| Compound | Symmetry | Method | Calculated band gap [eV] |
|---|---|---|---|
| VRhSb | F-43m, #216 | SCAN | 0.0 |
| Nb2TiMo | Fm-3m, #225 | optB88-vdW | 0.0 |
| SrMgIn2 | Fm-3m, #225 | optPBE-vdW | 0.0 |
| AuAg | P4/nmm, #129 | GGA-PBEsol | 0.0 |